According to r2SCAN ΔSCF on r2SCAN+rVV10 geometries, a surface Hf atom (bonded to 6 O, and to O of the adsorbate; 1.9 Å below the adsorbate-free surface's top heavy atom) beside reacted acetylacetone (enol) (split into C5H7O2 (on Hf) and H (on O)) on hydroxylated m-HfO2(-111) surface with terminal OH, bridging OH and H2O coverages of 2.3, 2.3 and 2.3 nm⁻² (adsorbate coverage of 0.76 per nm²) (remark: its lab check passed, but had no case like this; its calibration, in a metal, may not carry over; other products may be lower; less sure for a transition metal in a compound) has a Hf 4f7/2 core ionization energy (relative to the vacuum level of the surface with no adsorbate, calibrated using one experimental peak) of 21.14 eV.